Calculated properties

With transition-state theory on rev-vdW-DF2//r²SCAN+rVV10, we obtain for the reaction MoO2Cl2 → MoO2Cl* + Cl* at a full inhibitor layer of acetylacetone (enol) (bound by Hacac → C5H7O2* + H*; 2.6 per nm²) on bare TiSi2(001) in the C54 phase (in-plane cell area 1.57 nm², pressure of the gas 10 Pa) (remark: not checked against measurements; from a constrained structure, not a true saddle; other bonds change too; the inhibitors move aside, over an unknown barrier; the slab has a lower form; the top may be a constrained point on the way into the layer; with estimated vibrations) a log10 of the reverse rate constant in s⁻¹ (400 °C) of 6.8.